Within r2SCAN ΔSCF, an O atom (neighbours In at 2.08 Å (which has 5 O), In at 2.12 Å (4 O), In at 2.38 Å (4 O); H at 2.25 Å; 2.16 Å from the defect) at an O vacancy holding one H (charge -1; as H on metal; the missing O was bonded to 3 In and 1 Ga; nearest metals In at 1.6 Å, In at 1.8 Å, In at 2.2 Å, Zn at 3.5 Å and Ga at 3.6 Å) in glassy InGaZnO4 (remark: not checked against measurements; a learned potential made the glass; metals trap two of the electrons, and in HSE06 such forms are almost never as stable as charge +1; without the cell's charged background, about 0.2 eV higher per unit of positive charge) is found to have an O 1s core-level binding energy shift relative to the O average in the defect-free film of -1.23 eV.